Simulation summary

## manganese metavanadate (C2, monoclinic)
r2SCAN+U results
formation energy from the elements: -2.25 eV atom⁻¹
observed: MnV2O6 (C2/m): formation enthalpy = -477.9 kcal/mol (powder, 298.15 K, from the elements, solution calorimetry)

## Cs<sub>2</sub>GeSe<sub>3</sub> (C2/m, monoclinic)
r²SCAN results
formation energy from the elements: -1.07 eV atom⁻¹

## zinc chromate (Cmcm, orthorhombic)
r2SCAN+U results
formation energy from the elements: -1.70 eV atom⁻¹

## sodium bisulfate (P1, triclinic)
r²SCAN results
formation energy from the elements: -1.59 eV atom⁻¹
observed: NaHSO4 (P-1): formation enthalpy = -1125.5 kJ/mol (298 K)

## BaPdTe (P6<sub>3</sub>/mmc, hexagonal)
r²SCAN results
formation energy from the elements: -1.36 eV atom⁻¹

## cadmium titanate (Pna2<sub>1</sub>, orthorhombic)
r²SCAN results
formation energy from the elements: -2.52 eV atom⁻¹
observed: CdTiO3 (α): formation enthalpy = -294.42 kcal/mol (298 K)

## thorium diselenide (P-62m, hexagonal)
r2SCAN+rVV10 results
formation energy from the elements: -2.03 eV atom⁻¹

## TlBiSe2 (R-3m)
r2SCAN+rVV10 results
formation energy from the elements: -0.51 eV atom⁻¹

## As<sub>6</sub>O<sub>5</sub>Cl<sub>8</sub> (P1, triclinic)
r2SCAN+D4 results
formation energy from the elements: -1.04 eV atom⁻¹

## BiBeCl<sub>5</sub> (Pnma, orthorhombic)
r2SCAN+rVV10 results
formation energy from the elements: -1.36 eV atom⁻¹

## Cu<sub>6</sub>TiWS<sub>8</sub> (F-43m, cubic)
r²SCAN results
formation energy from the elements: -0.67 eV atom⁻¹

## calcium chloride (R-3m, rhombohedral)
r²SCAN results
formation energy from the elements: -2.72 eV atom⁻¹
observed: CaCl2 (Pnnm): formation enthalpy = -795.8 kJ/mol

## AgTa(BO<sub>3</sub>)<sub>2</sub> (R-3, rhombohedral)
HSE06 results
formation energy from the elements: -2.30 eV atom⁻¹

## CaPtZn<sub>4</sub>Si<sub>2</sub> (P4/mmm, tetragonal)
r²SCAN results
formation energy from the elements: -0.38 eV atom⁻¹

## KCu<sub>3</sub>S<sub>3</sub> (C2/m, monoclinic)
r2SCAN+rVV10 results
formation energy from the elements: -0.54 eV atom⁻¹

## Ba<sub>2</sub>AgSb (Fm-3m, cubic)
r²SCAN results
formation energy from the elements: -0.86 eV atom⁻¹